Calculated properties

Within ωB97X-D3(BJ), gaseous [(MgBr2)2]⁻ (doublet, rearranged, anion of: magnesium dibromide dimer) is found to have a separation between the magnesium atoms of 2.963 Å and a shortest magnesium–bromine distance of 2.394 Å.